Simulation summary

Calculations on the gas-phase dipolar dissociation e⁻ + FeH(CO)2 → FeH(CO)⁻ + CO⁺ + e⁻ with r2SCAN-D4//ωB97X-D3(BJ) (remark: not checked against measurements; a ground state's spin is unsure) yield a thermochemical onset at 0 K of 13.90 eV.
Calculations on the gas-phase dissociative ionization e⁻ + CF3CF=CH2 → CF3⁺ + CH2=CF + 2 e⁻ (parent molecule: 2,3,3,3-tetrafluoropropene) with r2SCAN-D4//ωB97X-D3(BJ) yield a thermochemical onset at 0 K of 13.34 eV.
With B2GP-PLYP-D3(BJ)//ωB97X-D3(BJ), we obtain for the gas-phase dissociative electron attachment e⁻ + Rh(MeCp)(CO)2 → Rh(CO)2 + MeCp⁻ (remark: not checked against measurements) a thermochemical onset at 0 K of 2.43 eV.
With B2GP-PLYP-D3(BJ)//ωB97X-D3(BJ), we obtain for the gas-phase dissociative ionization e⁻ + Mo(NtBu)2(OH)2 → Mo(NtBu)(OH)2 + NtBu⁺ (rearranged) + 2 e⁻ (remark: not checked against measurements; a ground state's spin is unsure) a thermochemical onset at 0 K of 11.06 eV.
With r2SCAN-D4//ωB97X-D3(BJ), we obtain for the gas-phase dissociative electron attachment e⁻ + SiH2(NiPr2) → SiH2⁻ + NiPr2 (remark: not checked against measurements) a thermochemical onset at 0 K of 1.64 eV.
With B2GP-PLYP-D3(BJ)//ωB97X-D3(BJ), we obtain for the electron-attachment-induced cleavage of vapor-phase TiFCl3 into neutral TiCl3 and the atomic fluorine anion (remark: not checked against measurements) a thermochemical onset at 0 K of 2.19 eV.
Calculations on the gas-phase dissociative electron attachment e⁻ + SiH2(SMe) → SiH(SMe)⁻ + H with CCSD(T)//ωB97X-D3(BJ) (remark: not checked against measurements) yield a thermochemical onset at 0 K of 1.50 eV.
With r2SCAN-D4//ωB97X-D3(BJ), we obtain for the gas-phase DI channel e⁻ + MoCl5(OH) → 2e⁻ + MoCl4(OH)⁺ + Cl (remark: not checked against measurements) a thermochemical onset at 0 K of 10.38 eV.
With ωB97M-V//ωB97X-D3(BJ), we obtain for the gas-phase dissociative electron attachment e⁻ + toluene → Ph⁻ + CH3 (remark: not checked against measurements) a thermochemical onset at 0 K of 3.30 eV.
Calculations on the gas-phase dissociative ionization e⁻ + c-C4H2F4 → C4H2F3 (SMILES F[C]1C=CC1(F)F) + F⁺ + 2 e⁻ (parent molecule: 3,3,4,4-tetrafluorocyclobutene) with B2GP-PLYP-D3(BJ)//ωB97X-D3(BJ) (remark: this method's mean absolute error is over its lab check's limit) yield a thermochemical onset at 0 K of 22.22 eV.
Calculations on the electron-impact fragmentation of SiFI3 gas into the cation SiI3⁺ and the atomic anion F⁻ with PBE0-D3(BJ)//ωB97X-D3(BJ) (remark: not checked against measurements) yield a thermochemical onset at 0 K of 9.95 eV.
With B2GP-PLYP-D3(BJ)//ωB97X-D3(BJ), we obtain for the electron-attachment-induced cleavage of vapor-phase IrOCl3 into neutral IrOCl2 and the atomic chlorine anion (remark: not checked against measurements) a thermochemical onset at 0 K of -1.36 eV.
With PBE0-D3(BJ)//ωB97X-D3(BJ), we obtain for the gas-phase dissociative electron attachment e⁻ + SiH3(CH2tBu) → SiH2(CH2tBu)⁻ + H (remark: not checked against measurements) a thermochemical onset at 0 K of 2.56 eV.
With PBE0-D3(BJ)//ωB97X-D3(BJ), we obtain for the gas-phase ion-pair formation e⁻ + PCl2(OEt) → PCl(OEt)⁺ + Cl⁻ + e⁻ (remark: not checked against measurements) a thermochemical onset at 0 K of 7.47 eV.
Calculations on the ionizing collision of an electron with a free HfF2Cl2 molecule producing HfF2Cl + Cl⁺ + 2e with r2SCAN-D4//ωB97X-D3(BJ) (remark: not checked against measurements) yield a thermochemical onset at 0 K of 18.31 eV.
Calculations on the gas-phase ion-pair formation e⁻ + SiH3CH2SiH2Me → SiH3CH2SiH2⁺ (rearranged) + CH3⁻ + e⁻ (parent molecule: 1,3-disilabutane) with PBE0-D3(BJ)//ωB97X-D3(BJ) (remark: not checked against measurements) yield a thermochemical onset at 0 K of 10.36 eV.
Calculations on the gas-phase dissociative electron attachment e⁻ + HfEtCl2 → HfCl2⁻ + C2H5 with CCSD(T)//ωB97X-D3(BJ) (remark: not checked against measurements) yield a thermochemical onset at 0 K of 1.48 eV.
Calculations on the gas-phase dissociative ionization e⁻ + GeEt2Cl2 → GeEt2Cl + Cl⁺ + 2 e⁻ with r2SCAN-D4//ωB97X-D3(BJ) (remark: not checked against measurements) yield a thermochemical onset at 0 K of 17.27 eV.
Calculations on the gas-phase dissociative ionization e⁻ + TiCpH3 → TiCpH2 + H⁺ + 2 e⁻ with ωB97M-V//ωB97X-D3(BJ) (remark: not checked against measurements; unsure, as CCSD(T) disagrees) yield a thermochemical onset at 0 K of 15.73 eV.
Calculations on the gas-phase dissociative ionization e⁻ + AlH2(hmds) → AlH(hmds) + H⁺ + 2 e⁻ (hmds: bis(trimethylsilyl)amido) with r2SCAN-D4//ωB97X-D3(BJ) (remark: not checked against measurements) yield a thermochemical onset at 0 K of 17.01 eV.
With PBE0-D3(BJ)//ωB97X-D3(BJ), we obtain for the gas-phase dissociative ionization e⁻ + Mg(NHMe)2 → Mg(NHMe) + NHMe⁺ (rearranged) + 2 e⁻ (remark: not checked against measurements) a thermochemical onset at 0 K of 9.03 eV.
With ωB97M-V//ωB97X-D3(BJ), we obtain for the gas-phase ion-pair formation e⁻ + WCp2H2 → WCpH2⁺ + Cp⁻ + e⁻ (remark: not checked against measurements) a thermochemical onset at 0 K of 10.45 eV.
With r2SCAN-D4//ωB97X-D3(BJ), we obtain for the ionizing collision of an electron with a free PF2Br molecule producing PF2 + Br⁺ + 2e (remark: not checked against measurements) a thermochemical onset at 0 K of 14.84 eV.
With r2SCAN-D4//ωB97X-D3(BJ), we obtain for the gas-phase DI channel e⁻ + GeCl2(OH) → 2e⁻ + GeCl(OH)⁺ + Cl (remark: not checked against measurements) a thermochemical onset at 0 K of 11.86 eV.